Simulation summary

trigonal TlGeSbCl6 in No. 149 / r2SCAN / harmonic mean of the directional hole effective masses: 0.722 mₑ
monoclinic BaPbMgO2Br2 in No. 8 / PBEsol / harmonic mean of the directional hole effective masses: 1.819 mₑ / Hill shear modulus: 18.21 GPa / Young's modulus E in the Hill approximation: 46.64 GPa / ν_VRH: 0.281 / aggregate compressional wave velocity VP: 3.192 km s⁻¹
tetragonal In2GaAl3P6 in No. 115 / AK13 / harmonic mean of the directional hole effective masses: 0.402 mₑ
rhombohedral ZnHgTi2O6 in No. 146 / r2SCAN / harmonic mean of the directional hole effective masses: 1.496 mₑ / frequency of the highest optical mode at Γ in the computed cell: 692.9 cm^-1
monoclinic K2GeSeTe in No. 11 / r2SCAN / harmonic mean of the directional hole effective masses: 0.487 mₑ / frequency of the highest optical mode at Γ in the computed cell: 259.6 cm^-1
tetragonal Fr3ScF6 in No. 87 / BEEF-vdW (remark: doubtful) / harmonic mean of the directional hole effective masses: 5.575 mₑ
monoclinic ordered MgBr0.5I1.5 in No. 6 / rVV10 / harmonic mean of the directional hole effective masses: 0.674 mₑ / Hill shear modulus: 10.12 GPa / Young's modulus E in the Hill approximation: 25.86 GPa / ν_VRH: 0.278
MgCd2ZnS4 in P-42m / LDA / harmonic mean of the directional hole effective masses: 0.352 mₑ